Calculated properties

Calculations on cubic Pb3S4Sn in Pm-3m with DFT (LDA) (remark: doubtful: the cell and its end members may not have kept one structure) yield an energy of mixing from PbS and SnS in the Fm-3m structure of 3.086 meV/atom.

With PBE0, we obtain for cubic PbS4Sn3 in Pm-3m (remark: doubtful: it includes the strain energy of another functional's geometry) an energy of mixing from PbS and SnS in the Fm-3m structure of 25.76 meV/atom.